At the LDA on r2SCAN+rVV10 geometries level, a short-circuited Pt(001)/BaTiO₃(001)/Pt(001) capacitor with a tetragonal P4mm film (17 cation planes thick, ending in BaO, fcc Pt strained to fit the film, abrupt single-domain model, with Ca in place of all the outermost cations at its top interface, polarized away from the top interface) (remark: not checked against measurements) shows a shift of the top interface's electron barrier from the stoichiometric interface's of 0.29 eV.
At the LDA on r2SCAN+rVV10 geometries level, a shorted MIM capacitor with a wurtzite Al₀.₆₇Sc₀.₃₃N(0001) dielectric and Pt(111) electrodes (8 cation planes thick, ordered alloy with zigzag chains of the rarer cation, fcc Pt strained to fit the film, single domain, with 1/3 O added for each outermost cation at its top interface, polarized toward the top interface) (remark: not checked against measurements; an interface reacted) shows a shift of the top interface's electron barrier from the stoichiometric interface's of -1.16 eV.
According to RPBE on r2SCAN+rVV10 geometries, a polar o-phase (Pca21) Hf₀.₅Zr₀.₅O₂ (001) layer between two grounded Si-terminated CoSi₂ (001) contacts (8 cation planes thick, ordered alloy, fluorite-type CoSi2 strained to fit the film, abrupt single-domain model, polarization counted from cubic fluorite, with 1/2 F added for each outermost cation at its top interface, polarized toward the top interface) (remark: not checked against measurements; the electrode is strained by up to 5.1%) has a shift of the top interface's electron barrier from the stoichiometric interface's of 0.01 eV.
At the r2SCAN+rVV10 level, a shorted FeCAP made of (001)-oriented Pca21 Hf₀.₅Zr₀.₅O₂ and Mo(110) electrodes (8 cation planes thick, ordered alloy, bcc Mo strained to fit the film, abrupt single-domain model, polarization counted from cubic fluorite, with Mg in place of all the outermost cations and 1 O removed for each outermost cation at its top interface, polarized away from the top interface) (remark: not checked against measurements; the film became distorted at an interface) shows a shift of the top interface's electron barrier from the stoichiometric interface's of 0.92 eV.
At the PBEsol on r2SCAN+rVV10 geometries level, an orthorhombic (Pca2_1) Hf₀.₅Zr₀.₅O₂(001) ferroelectric capacitor with O-terminated RuO₂(100) electrodes at zero bias (8 cation planes thick, ordered alloy, rutile RuO2 strained to fit the film, abrupt single-domain model, polarization counted from cubic fluorite, with 1/2 O removed and 1/2 F added for each outermost cation at its top interface, polarized away from the top interface) (remark: not checked against measurements; sensitive to spin; sensitive to spin in the reference capacitor; the reference film became distorted at an interface) shows a shift of the top interface's electron barrier from the stoichiometric interface's of -0.53 eV.
At the PBEsol on r2SCAN+rVV10 geometries level, a shorted capacitor of wurtzite Al0.67Sc0.33N (0001) between Mo(110) electrodes (8 cation planes thick, ordered alloy with zigzag chains of the rarer cation, bcc Mo strained to fit the film, single domain, with 1/3 F added for each outermost cation at its top interface, polarized toward the top interface) (remark: not checked against measurements) shows a shift of the top interface's electron barrier from the stoichiometric interface's of -0.06 eV.
At the RPBE on r2SCAN+rVV10 geometries level, the short-circuited Ir/o-Hf₀.₅Zr₀.₅O₂/Ir heterostructure (polar Pca2_1 phase, all layers (111)-oriented) (6 cation planes thick, ordered alloy, fcc Ir strained to fit the film, abrupt single-domain model, polarization counted from cubic fluorite, with 1 O removed for each outermost cation at its top interface, polarized toward the top interface) (remark: not checked against measurements) shows a shift of the top interface's electron barrier from the stoichiometric interface's of -0.83 eV.
At the LDA on r2SCAN+rVV10 geometries level, an orthorhombic (Pca2_1) Hf₀.₅Zr₀.₅O₂(001) ferroelectric capacitor with Ti-terminated TiN(111) electrodes at zero bias (8 cation planes thick, ordered alloy, rock-salt TiN strained to fit the film, abrupt single-domain model, polarization counted from cubic fluorite, with Ta in place of all the outermost cations and 1/2 O added for each outermost cation at its top interface, polarized away from the top interface) (remark: not checked against measurements; the film became distorted at an interface; the reference film became distorted at an interface) shows a shift of the top interface's electron barrier from the stoichiometric interface's of 0.36 eV.
According to PBEsol on r2SCAN+rVV10 geometries, the short-circuited Pt/o-Hf₀.₅Zr₀.₅O₂/Pt heterostructure (polar Pca2_1 phase, all layers (111)-oriented) (6 cation planes thick, ordered alloy, fcc Pt strained to fit the film, abrupt single-domain model, polarization counted from cubic fluorite, with 1/2 O added for each outermost cation at its top interface, polarized away from the top interface) (remark: not checked against measurements; an electrode reconstructed; an electrode reconstructed in the reference capacitor) has a shift of the top interface's electron barrier from the stoichiometric interface's of 0.71 eV.